Computed values

overlayer of Al$_{2}$O$_{3}$ on (001)-oriented In$_{0.5}$Ga$_{0.5}$As terminated by arsenic atoms, mean line of the regular As atoms inside the In0.5Ga0.5As in a stack / PBEsol on HSE06 geometries (remark: one small model of the interface; the alloy is an ordered stand-in) / standard deviation over atoms of the initial-state As 3d shift: 0.08 eV